DFT results

According to r2SCAN+rVV10, K3Nd(C2O4)3·3H2O (P-1) has an effective hole mass 5° away from the [01−1] direction of 16 m_e and a hole eff. mass (23° from bc-plane normal) of 36 m_e.
At the r²SCAN level, Sr2Fe(CN)2 (Ibam) shows an a-axis hole effective mass of 0.52 m_e, a hole effective mass along [001] of 1.7 m_e and a hole effective mass along [010] of 1.8 m_e.
At the r²SCAN level, Cu(O2)(SeO3) (P21/c) shows a hole eff. mass (6° from bc-plane normal) of 3.6 m_e, a valence-band hole effective mass at an angle of 6° to c of 8.1 m_e and a hole effective mass along [010] of 9.8 m_e.
According to r2SCAN+rVV10, Ag3Gd2RbTe5 (Cmcm) has an a-axis hole effective mass of 0.20 m_e, a hole effective mass along [001] of 0.70 m_e and a hole effective mass along [010] of 1.8 m_e.
According to r2SCAN+rVV10, DyPrRb2Te4 (P2/m) has a hole effective mass along [010] of 0.39 m_e, an a-axis hole effective mass of 0.39 m_e and an effective hole mass along the ab-plane normal of 2.3 m_e.
According to r2SCAN+rVV10, CuLaSrSe3 (Cmcm) has an a-axis hole effective mass of 1.2 m_e, a hole effective mass along [010] of 1.7 m_e and a hole effective mass along [001] of 1.9 m_e.
According to r²SCAN, rubidium neodymium tetraphosphate (C2/c) has a valence-band hole effective mass at an angle of 4° to c of 4.3 m_e, a hole eff. mass (4° from bc-plane normal) of 38 m_e and a hole effective mass along [010] of 43 m_e.
At the r2SCAN+rVV10 level, C7H15F6N2O2P (P21) shows an a-axis hole effective mass of 1.3 m_e and a hole effective mass along [010] of 4.4 m_e.
At the r²SCAN level, Ca4Bi2O9 (P-3c1) shows a basal-plane hole effective mass of 5.1 m_e and a hole effective mass along [001] of 2.6 m_e.
According to r2SCAN+rVV10, Rb2KSn2Cl7 (C2/m) has a hole effective mass at 5° from the normal to the ab plane of 0.97 m_e, a hole band mass in a direction inclined at 5° to [100] of 1.2 m_e and a hole effective mass along [010] of 2.2 m_e.
At the r2SCAN+rVV10 level, WMoSeS3 (P-6m2) shows a basal-plane hole effective mass of 0.69 m_e and a hole effective mass along [001] of 1.1 m_e.
According to r²SCAN, RbZn2Se2O7H (P-1) has an effective hole mass 14° away from the [1−10] direction of 3.6 m_e, an effective hole mass 27° away from the [110] direction of 9.0 m_e and a hole effective mass at 14° from the normal to the ab plane of 17 m_e.